First-principles data

Calculations on WTi2S2Se4 (No. 8) with r2SCAN+D3(BJ) yield a density of states within about 0.2 eV of the Fermi energy of 0.359 states/eV per atom.

With GGA-PBEsol, we obtain for Ti3SnC (No. 221) a density of states within about 0.2 eV of the Fermi energy of 1.105 states/eV per atom, a modulus of rigidity (Hill average) of 43.78 GPa, a VRH Young's modulus of 120.5 GPa, a C11 of 219.6 GPa, a C12 of 133.9 GPa and a C44 of 44.42 GPa.

Calculations on 3R-niobium disulphide (No. 160) (-0.5% biaxial strain in the (0001) plane) with rVV10 yield a density of states within about 0.2 eV of the Fermi energy of 0.972 states/eV per atom, a ⟨v_F⟩ of 2.106 10⁵ m/s, a strain energy E_s of 0.659 meV per atom and a direction-averaged in-plane stress σ_ip (positive for tension) of -1.150 GPa.

With vdW-DF2, we obtain for Cu2GaGe3 (No. 115) a density of states within about 0.2 eV of the Fermi energy of 0.282 states/eV per atom.

With mBEEF, we obtain for Ru2NiAl3 (Cmmm) (on the lattice of Ru2PtAl3) a density of states within about 0.2 eV of the Fermi energy of 0.245 states/eV per atom.

Calculations on Ba2HfTiRh2As4 (No. 21) with GGA-PBEsol yield a density of states within about 0.2 eV of the Fermi energy of 0.433 states/eV per atom, a modulus of rigidity (Hill average) of 28.97 GPa, a VRH Young's modulus of 77.06 GPa, an isotropic Poisson ratio (VRH) of 0.330, a polycrystalline longitudinal sound velocity of 3.879 km/s and a v_t (polycrystal) of 1.954 km/s.

With r2SCAN meta-GGA, we obtain for RuPdSi (No. 216) a density of states within about 0.2 eV of the Fermi energy of 0.646 states/eV per atom, a ⟨v_F⟩ of 5.482 10⁵ m/s, a Drude plasma energy ħω_p averaged over directions of 6.472 eV and an orientation-averaged ρλ product of 7.496 10⁻¹⁶ Ω m².

With optB88-vdW, we obtain for TiSnPtTe6 (No. 156) a density of states within about 0.2 eV of the Fermi energy of 0.628 states/eV per atom.

Calculations on Pt (platinum) (No. 139) with r2SCAN meta-GGA yield a density of states within about 0.2 eV of the Fermi energy of 1.091 states/eV per atom and a ⟨v_F⟩ of 6.760 10⁵ m/s.

Calculations on Sc2ZrIn (No. 123) (+2% biaxial strain in the (001) plane) with r2SCAN meta-GGA yield a density of states within about 0.2 eV of the Fermi energy of 0.876 states/eV per atom, a ⟨v_F⟩ of 3.405 10⁵ m/s, a strain energy E_s of 3.611 meV per atom and a direction-averaged in-plane stress σ_ip (positive for tension) of 1.240 GPa.

Calculations on RhCu2Ga (No. 123) with r2SCAN-L yield a density of states within about 0.2 eV of the Fermi energy of 0.226 states/eV per atom and a ⟨v_F⟩ of 6.594 10⁵ m/s.

Calculations on HfTiSi (No. 139) with DFT-LDA yield a density of states within about 0.2 eV of the Fermi energy of 0.807 states/eV per atom and an energy relative to the P-62m phase of 19.39 meV per atom.

With LAK, we obtain for AgCuSb (No. 216) (-4.5% biaxial strain in the (001) plane, other dimensions held) a density of states within about 0.2 eV of the Fermi energy of 0.335 states/eV per atom, a ⟨v_F⟩ of 9.893 10⁵ m/s, a strain energy E_s of 47.05 meV per atom and a direction-averaged in-plane stress σ_ip (positive for tension) of -8.856 GPa.

With r2SCAN meta-GGA, we obtain for Nb7V (No. 139) a density of states within about 0.2 eV of the Fermi energy of 1.505 states/eV per atom.

Calculations on NbRh7 (Fm-3m) with r2SCAN meta-GGA yield a density of states within about 0.2 eV of the Fermi energy of 0.956 states/eV per atom.

With r2SCAN meta-GGA, we obtain for HfLi3CuZn (R3m) a density of states within about 0.2 eV of the Fermi energy of 0.207 states/eV per atom.

Calculations on B1 silicon carbide with DFT-LDA yield a density of states within about 0.2 eV of the Fermi energy of 0.144 states/eV per atom, an energy relative to the P63mc phase of 675.8 meV per atom and a ⟨v_F⟩ of 4.733 10⁵ m/s.

Calculations on Mo3Au2 (No. 139) with r2SCAN meta-GGA yield a density of states within about 0.2 eV of the Fermi energy of 0.644 states/eV per atom.

Calculations on Mg5Y (No. 65) with HSE12s yield a density of states within about 0.2 eV of the Fermi energy of 0.482 states/eV per atom.

Calculations on Co2AgSi2 (P4/mbm) (on the lattice of Co2CuSi2) with r2SCAN meta-GGA yield a density of states within about 0.2 eV of the Fermi energy of 0.271 states/eV per atom.

Calculations on Pt3Zn2Sb (No. 164) with r2SCAN+SOC yield a density of states within about 0.2 eV of the Fermi energy of 0.291 states/eV per atom.

With r2SCAN-L, we obtain for Hf3Sn (Pm-3m) (remark: doubtful) a density of states within about 0.2 eV of the Fermi energy of 0.835 states/eV per atom.

With vdW-DF2, we obtain for PdNiSi2 (No. 25) a density of states within about 0.2 eV of the Fermi energy of 0.336 states/eV per atom, a ⟨v_F⟩ of 5.911 10⁵ m/s, a Drude plasma energy ħω_p averaged over directions of 5.136 eV and an orientation-averaged ρλ product of 13.96 10⁻¹⁶ Ω m².

Calculations on IrPt (No. 51) with DFT-LDA yield a density of states within about 0.2 eV of the Fermi energy of 1.556 states/eV per atom.

Calculations on CdAc2O4 (No. 139) (on the lattice of MgAc2O4) with DFT-LDA yield a density of states within about 0.2 eV of the Fermi energy of 0.074 states/eV per atom.

Calculations on GdCuMnGe2 (No. 119) (-3.6% biaxial strain in the (100) plane, other dimensions held) with r2SCAN meta-GGA yield a density of states within about 0.2 eV of the Fermi energy of 0.401 states/eV per atom, a spin polarisation of the electronic states near the Fermi level of -36.27 %, a highest spin magnetic moment among all atomic sites of 7.188 μB, a strain energy E_s of 37.88 meV per atom and a direction-averaged in-plane stress σ_ip (positive for tension) of -10.39 GPa.

With r2SCAN meta-GGA, we obtain for In4Bi (P-3m1) (+1.6% uniaxial strain along [1-100], other dimensions held) a density of states within about 0.2 eV of the Fermi energy of 0.418 states/eV per atom, a strain energy E_s of 1.108 meV per atom and a uniaxial normal stress (compression negative) of 0.788 GPa.

With GGA-PBEsol, we obtain for ScRh2Si2 (No. 139) (on the lattice of ScCu2Si2) a density of states within about 0.2 eV of the Fermi energy of 0.406 states/eV per atom, a Drude plasma energy ħω_p averaged over directions of 4.789 eV, a bare in-plane plasma frequency ω_p,ab of 3.981 eV, a bare c-axis plasma frequency ω_p,c of 6.091 eV, an orientation-averaged ρλ product of 13.45 10⁻¹⁶ Ω m² and an ab-plane ρ × λ of 18.06 10⁻¹⁶ Ω m².

With DFT-LDA, we obtain for WPdPt (No. 63) (+1.2% biaxial strain in the (100) plane) a density of states within about 0.2 eV of the Fermi energy of 0.640 states/eV per atom.

Calculations on Zr2Ir3Cd2 (No. 166) (+1.2% uniaxial strain along [1-100]) with r2SCAN meta-GGA yield a density of states within about 0.2 eV of the Fermi energy of 0.474 states/eV per atom, a strain energy E_s of 1.270 meV per atom and a uniaxial normal stress (compression negative) of 1.785 GPa.

Calculations on C2Si3 (Cm) with HSE06 hybrid DFT (remark: doubtful) yield a density of states within about 0.2 eV of the Fermi energy of 0.136 states/eV per atom.

With DFT-LDA, we obtain for Lu2S (No. 129) a density of states within about 0.2 eV of the Fermi energy of 0.617 states/eV per atom.